Computed values

With DFT (LDA), we obtain for ZnSiN2 (space group R3m) (biaxial ε∥ = -1%, (0001) plane) a calculated energy band gap of 0.76 eV.

Calculations on ordered Cd0.5Hg0.5Br2 (space group P-4m2) (biaxial ε∥ = +1%, (001) plane) with hybrid DFT (HSE06) yield a calculated energy band gap of 2.62 eV.

Calculations on B6N5As (space group P-6m2) with HSE06@PBE yield a calculated energy band gap of 0.59 eV.

Calculations on Cs2InSbBr6 (space group Fm-3m) (-1% biaxial strain in the (111) plane) with hybrid DFT (HSE06) yield a calculated energy band gap of 0.00 eV.

With hybrid DFT (HSE06), we obtain for Nb4Li2O11 (space group C2/m) a calculated energy band gap of 4.15 eV.

With HSE06@PBE, we obtain for artroeite (H2PbAlO2F3) (biaxial ε∥ = -2.4%, (001) plane) a calculated energy band gap of 5.71 eV.

Calculations on ilmenite TiMgO3 with HSEsol yield a calculated energy band gap of 5.21 eV. Experiment gives it a band gap of 3.7 eV (geikielite).

With DFT (PBEsol), we obtain for In3YO6 (space group R3) (in the unit cell of BiIn3O6) a calculated energy band gap of 1.75 eV.

With WC, we obtain for IrTaBa2O6 (space group P4/mmm) (biaxial ε∥ = +4.5%, (001) plane) a calculated energy band gap of 0.00 eV.

With HSEsol, we obtain for ordered AlP0.25As0.75 (space group Amm2) a calculated energy band gap of 1.97 eV.

With r²SCAN+SOC, we obtain for ordered TaMoSe0.5Te3.5 (space group Pm) (+2.25% equibiaxial strain in (001), other strain components zero) a calculated energy band gap of 0.00 eV.

Calculations on an ultrathin sheet of ordered GaSe0.5S0.5 (biaxial strain ε∥ = +1%) with HSE06@PBE yield a calculated energy band gap of 2.62 eV.

With HSE06@PBE, we obtain for Ba2PCl (space group R-3m) (ε_[11-20] = +1.6%, uniaxial) a calculated energy band gap of 1.82 eV.

With HSE06@PBE, we obtain for Na3SbS4 (space group I-43m) (strained +4.5% in shear between [001] and [110]) a calculated energy band gap of 2.96 eV.

With LAK, we obtain for VCa3N3 (space group Cmcm) a calculated energy band gap of 1.27 eV.

Calculations on vacancy-ordered double perovskite SnCs2I6 (biaxial ε∥ = -1.5%, (001) plane) with HSEsol yield a calculated energy band gap of 0.48 eV.